DFT results

AgCuCdSiSe₄ (I4̄) by r²SCAN => magnetic moment per atom 0.0 μ_B/atom